Q: What does transition-state theory on r2SCAN+rVV10 give for one H2 molecule in a-SiCN:H with 21 at.% H (modeled as Si46N32C26H28) (at the diffusion bottleneck of one model cell, within a ring of 6 silicon, 3 carbon and 3 nitrogen atoms, centred 1.46 Å from the nearest atom of the undistorted glass, with a closest contact of 1.81 Å between H and H) (remark: not checked against measurements; the glass is a bond-switching model; for the intact gas, which may also react with the glass; uncertain by an order of magnitude or more; a real film may be far more permeable)?
A: The common logarithm of that cell's permeation coefficient in mol/(m s Pa) for a dilute gas at 25 °C is -41.6, the common logarithm of that cell's permeation coefficient in mol/(m s Pa) for a dilute gas at 200 °C is -31.2 and the common logarithm of that cell's permeation coefficient in mol/(m s Pa) for a dilute gas at 400 °C is -26.0.

Q: What does transition-state theory on r2SCAN+rVV10 (no better than guessing on published processes) give for the initial uptake of RuO4 after the inhibitor butanal (100 Pa; a layer with a one-molecule gap in each cell wherever it stays) on bare Ru(0001) versus amorphous SiO2 with 4.1 OH per nm² (precursor at 10 Pa) (remark: this method missed its lab check on sticking probabilities; first steps on ideal surfaces, not a film's selectivity; one patch of a glass that a learned potential made; the limits are for a further step that takes 1 s or no time; the slab has a lower form; this approach missed its lab check on selectivity; uptake on Ru(0001) may be too high)?
A: The lower bound on log10 of the ratio of uptake rates, Ru(0001) to SiO2, at 150 °C is 11.3, the lower bound on log10 of the ratio of uptake rates, Ru(0001) to SiO2, at 250 °C is 10.0, the lower bound on log10 of the ratio of uptake rates, Ru(0001) to SiO2, at 350 °C is 9.1, the upper limit of log10(R_Ru(0001)/R_SiO2) for uptake at 150 °C is 23.4, the upper limit of log10(R_Ru(0001)/R_SiO2) for uptake at 250 °C is 22.0 and the upper limit of log10(R_Ru(0001)/R_SiO2) for uptake at 350 °C is 21.1.

Task: estimate the r2SCAN+rVV10 result for Ta(NtBu)(NEt2)3 adsorbed on bare Cu(111) (non-dissociative adsorption, θ = 0.67 nm⁻²) (remark: this method missed its lab check).
Answer: adsorption energy E_ads (negative = exothermic) -1.61 eV

Q: What does harmonic transition-state theory on rev-vdW-DF2 give for C2H4* dissociation into CH2CH* + H* on ScSi(010) (Sc/Si termination, c < a < b setting) (remark: this method missed its lab check on barriers)?
A: The base-10 logarithm of the forward reaction rate constant in s⁻¹ at 200 °C is 4.8, the base-10 logarithm of the forward reaction rate constant in s⁻¹ at 300 °C is 6.3, the base-10 logarithm of the forward reaction rate constant in s⁻¹ at 400 °C is 7.3, the common logarithm of the rate constant of the back reaction in s⁻¹ per site, at 300 °C and unit coverages is 6.2 and the base-10 logarithm of the reactive sticking coefficient at 300 °C is -1.8.

Q: What does r2SCAN ΔSCF on r2SCAN+rVV10 geometries give for a C atom (in a molecule with no bond to the surface; bonded to H, O and 2 C) of intact adsorbed iPrOH on SiO2(101) (α-cristobalite, single SiOH: 4.9 nm⁻²) (surface coverage 0.61 nm⁻²) (remark: its lab check passed, but had no case like this)?
A: The C 1s XPS binding energy referred to the vacuum level of the surface before adsorption and calibrated to a single measured peak is 292.51 eV.

Task: estimate the ωB97X-D3(BJ) result for gaseous CH2SiMe3 (name: trimethylsilylmethyl radical).
Answer: Si-C bond length (min.) 1.852 Å, greatest internuclear distance among the silicon–carbon bonds 1.874 Å, C-H bond length (min.) 1.097 Å and greatest internuclear distance among the carbon–hydrogen bonds 1.102 Å

Q: What does HSE06 hybrid DFT give for Ge on Sn's site beside a vacancy of S in free-standing monolayer 1T-SnS2 (remark: not checked against measurements)?
A: The formation energy when neutral (from diamond-structure Ge, α-Sn and α-S) is 2.28 eV.

Q: What does ωB97M-V/SMD//B3LYP-D4 with no outer waters give for Cu(H2O)4+ + C2H7NO = Cu(C2H7NO)(H2O)2+ + 2 H2O (in water) (ligand, in any protonation state: ethanolamine) (remark: this method missed its lab check; the method's mean absolute error on like measurements is 8.1 log units)?
A: The log₁₀ K_bind (25 °C) is 6.5 and the standard free energy of reaction (ΔG°_r, 25 °C) is -37.3 kJ/mol.

Task: estimate the a mean-field microkinetic model on optB88-vdW//rev-vdW-DF2 (worse than guessing on published processes) result for three-step thermal ALD of rhodium on the Rh(111) surface with a RhCp(COD)–HI–H2 pulse sequence (doses: 10 Pa for 2 s then 100 Pa for 10 s then 100 Pa for 10 s, with 5 s purges, cod: 1,5-cyclooctadiene) (remark: this model missed its lab check; the model has no sink for the precursor's carbon, so any that stays limits growth; self-limited growth, with solid C favoured).
Answer: net Rh growth per cycle at 300 °C 1.3 atoms/nm²

Q: What does HSE06-D3(BJ) on r2SCAN+rVV10 geometries give for a parallel bilayer of ZrS2 on GaSe in AbbA AbC stacking (atomic planes listed from the bottom, A/B/C for anions, layers strained to share one in-plane unit cell) (remark: not checked against measurements; sensitive to the layer spacing, which this method didn't relax)?
A: The stacking energy relative to AbbA BcA is 106.96 meV per unit cell.

Task: estimate the DFT-LDA result for Y-substituted Pbca ZrO2 (antipolar orthorhombic), Y/(all cations) = 6.25%, compensating O vacancy site fraction = 1.56% (on a (001) polar-phase template at +2% epitaxial strain, in its own energetically favored orientation, one Zr30Y2O63 quasirandom configuration) (remark: not checked against measurements).
Answer: energy relative to the polar orthorhombic Pca2_1 film -19.7 meV per formula unit

Q: What does transition-state theory on CCSD(T)//PBE0-D3(BJ) give for the gas-phase reaction B(vinyl)3 → BH(vinyl)2 + C2H2 (remark: not checked against measurements)?
A: The log10 k∞ (s⁻¹) at 200 °C is -8.7, the log10 k∞ (s⁻¹) at 300 °C is -4.6 and the log10 k∞ (s⁻¹) at 400 °C is -1.7.

Q: What does B2GP-PLYP-D3(BJ)//ωB97X-D3(BJ) give for electron-impact ion-pair formation from gas-phase MoSCl2 giving MoCl2⁺ and S⁻ (remark: not checked against measurements; spin-contaminated)?
A: The thermochemical threshold at 0 K is 11.32 eV.

Q: What does LAK on r2SCAN geometries give for an O atom (bonded to 4 Zn; 3.13 Å from the defect) at interstitial H (charge -1; as H on metal; nearest metals Zn at 1.7 Å, Zn at 1.7 Å, Zn at 2.6 Å, In at 3.0 Å and Zn at 3.1 Å) in amorphous In-Zn mixed oxide with a molar In-to-Zn ratio of 1:3 (remark: such values missed their lab check; a learned potential made the glass; usually not the lowest form at this charge; includes a lasting rearrangement of the glass; the sign means little, as η is near 1)?
A: The ¹⁷O quadrupole coupling constant (C_Q) is 2.56 MHz.

Task: estimate the HISS result for a Sc atom occupying an In lattice site (Sc_In) in bixbyite indium sesquioxide (In site with 6 O ligands, mean bond length 2.19 Å, net spin moment 1 μB when the charge is +1 and 0 μB when it is 0) (remark: the host also self-traps holes; such values missed their lab check).
Answer: vertical hole photoionization energy of the defect in charge state +1 2.06 eV

Task: estimate the r2SCAN meta-GGA result for an In atom (bonded to 5 O; to 6 O without the defect; 2.85 Å from the defect) at interstitial H (charge -1; as a hydroxyl; nearest metals Ga at 2.5 Å, In at 2.6 Å, In at 2.9 Å, Ga at 2.9 Å and In at 3.0 Å) in reduced-density amorphous InGaZnO4 (ρ = 5.24 g cm⁻³) (remark: such values missed their lab check, which had only other elements; a learned potential made the glass; metals trap two of the electrons, and in HSE06 such forms are almost never as stable as charge +1; includes a lasting rearrangement of the glass).
Answer: ¹¹⁵In NQCC (C_Q) 150 MHz and quadrupolar asymmetry parameter η_Q 0.28

Q: What does RPBE-D3(0) on r2SCAN+rVV10 geometries give for one O2 molecule on free-standing pristine monolayer 1H-MoS2 (noncovalently adsorbed)?
A: The M_tot (spin) is 2 Bohr magnetons.

Task: estimate the r2SCAN meta-GGA result for an O interstitial (O_i) in cubic ruthenium monoaluminide [Pm-3m].
Answer: ΔV_rel, 216-site supercell 8.1 Å3, nearest defect atom–Al distance 1.81 Å and net atomic charge of the O defect atom from Bader analysis -1.46 e

Q: What does r2SCAN meta-GGA give for a Ge atom occupying a N lattice site (Ge_N) in hexagonal gallium(III) nitride (net spin moment: 1 μB for charge +4, 2 μB for charge +3, metastable defect configuration for charge +4) (remark: it has rearranged away from the named sites; one charge is never the lowest (negative U); the same atoms are lower as another defect; the spin is unsure; a lower electronic state was found; one charge would lose its carrier to a band; such values missed their lab check)?
A: The Franck–Condon relaxation energy in charge state +4 after a vertical transition from charge state +3 is 0.59 eV and the Franck–Condon relaxation energy in charge state +3 after a vertical transition from charge state +4 is 1.79 eV.

Task: estimate the TASK result for interstitial hydrogen near the interface between amorphous HfO2 and the underlying amorphous SiO2 (d = 2.5 Å from interface 2 into a-SiO2, bonding: 1 O (q = +1), 1 Si (q = -1)) (remark: one site in one model; a metastable level in HSE06; includes a wider rearrangement of the stack; the H stays a proton, with its electrons on the stack's own atoms; not converged with the cell's size; the same calculation in HSE06 missed its lab check).
Answer: thermodynamic charge-state transition energy (0/-1) measured from the valence band top of amorphous HfO2 1.36 eV

Task: estimate the rev-vdW-DF2//r2SCAN+rVV10 result for the reaction Ga(OCH3)3* → Ga vacancy + Ga(OCH3)3(g) at a top Ga atom (originally bonded to 5 F) on GaF3(01-12) slab at its fivefold-coordinated site (2.01 nm² slab cell) (remark: not checked against measurements; a state may be metastable).
Answer: energy cost of releasing the etch product from the surface into the gas phase 3.97 eV

Q: What does r2SCAN+rVV10 give for the etch step HBr(g) → Br (on 1 Al) + H (on 1 N) (HBr splitting its H-Br bond, starting over Al and N) on adsorbate-free AlN(10-10) (A_cell = 0.93 nm²) (remark: not checked against measurements)?
A: The energy of the product state with respect to the non-interacting reactants is -3.53 eV.

Task: estimate the vdW-DF2 result for atomic O adsorbed on Ir(111), with a quarter layer of O in fcc hollows (2×2) (coverage of 0.98 nm⁻²).
Answer: shortest O(adsorbate)-Ir(surface) bond length 2.06 Å

Q: What does optB88-vdW//rev-vdW-DF2 give for the reaction Ni(CH3N(CH3)CH2CHN(CH3)CH3)Cl2* → NiCl2* + CH3N(CH3)CH2CHN(CH3)CH3* on Ni-terminated δ-Ni2Si(100) (axes b < a < c) (remark: this method puts whole depositions too far uphill)?
A: The reaction energy at infinite separation of the adsorbed species is -0.36 eV.

Q: What does ωB97M-V//ωB97X-D3(BJ) give for gaseous BFI⁻ (anion of: fluoroiodoboron)?
A: The multiplicity of the electronic ground state is 1.

Q: What does r2SCAN+rVV10//rev-vdW-DF2 give for the surface reaction cyclo[CH2CH2CH2CHCH]* → cyclo[CH2CH2CHCHCH]* + H* on a CsCl-type RuSi(110) surface terminated by both Ru and Si (remark: the same calculation in rev-vdW-DF2 missed its lab check)?
A: The activation energy from the adsorbed reactant is 1.01 eV and the E_TS relative to the gas-phase reactant is -0.16 eV.

Q: What does ωB97X-D3(BJ) give for the gas-phase reaction Hf(N(CH3)2)4 + Si(NH2)4 → Hf(NHSi(NH2)3)(N(CH3)2)3 + HN(CH3)2 (second reactant: a molecular model of an amino group; surface modeled: silicon nitride) (remark: another of the model's groups binds in the highest saddle, which may lie too low)?
A: The ΔS‡(298 K, 1 bar) relative to separated reactants on the singlet surface is -218.3 J/(mol K) and the ZPE correction to the singlet barrier height measured from the isolated reactants is 1.2 kJ/mol.

Q: What does r2SCAN with HSE06 band edges give for a B atom occupying a Ca lattice site (B_Ca) in fluorite calcium difluoride (remark: a further charge may be stable; this method missed its lab check)?
A: The most positive thermodynamically stable charge state is 1 e and the minimum stable charge q_min is -3 e.

Task: estimate the DFT (PBEsol) result for indium and tantalum co-doped Hf0.5Zr0.5O2, antipolar orthorhombic phase (Pbca), at 6.25% and 6.25% of cation sites, respectively (0 GPa, Hf14Zr14In2Ta2O64 quasirandom supercell, single configuration) (remark: not checked against measurements).
Answer: relative energy (polar Pca2_1 phase = 0) -12.2 meV per formula unit

Q: What does DFT-LDA give for a (001) superlattice of anatase TiO2 and HfO2 (3 and 1 cation planes in turn, stress-free, space group P-421m, the ideal anatase cell's axes a ≤ b, single domain at 0 K and fixed strain) (remark: the same calculation in r2SCAN+rVV10 missed its lab check; functionals disagree on whether it's polar)?
A: The lowest principal static k-value is 19.6, the intermediate principal static dielectric constant is 700 and the largest principal static dielectric constant is 700.

Q: What does transition-state theory with Eckart tunneling on ωB97M-V//ωB97X-D3(BJ) give for the gas-phase ligand exchange Cu(dmap)2 + BH3 → CuH(dmap) + BH2OCH(CH2N(CH3)2)(CH3) (dmap: 1-dimethylamino-2-propoxide) (remark: not checked against measurements; in ωB97M-V at 300 °C it's limited by collisions, so only an upper bound; overstated, as the saddle lies below the reactants)?
A: The log₁₀ of the rate coefficient in cm³ molecule⁻¹ s⁻¹ at 100 °C in the high-pressure limit is -9.2, the log₁₀ of the rate coefficient in cm³ molecule⁻¹ s⁻¹ at 200 °C in the high-pressure limit is -9.2, the log₁₀ of the rate coefficient in cm³ molecule⁻¹ s⁻¹ at 300 °C in the high-pressure limit is -9.2 and the log₁₀ of the rate coefficient in cm³ molecule⁻¹ s⁻¹ at 400 °C in the high-pressure limit is -9.3.

Task: estimate the r2SCAN meta-GGA result for Ru on W's site in amorphous Ni55W45 (mean over sites) (remark: this method missed its lab check; a learned potential made the glass; only 1 site gave a value; sites were chosen for an easy hop of the host's atom).
Answer: difference in vacancy-mediated diffusion activation energy from W self-diffusion, taken as barrier difference less vacancy binding energy -0.21 eV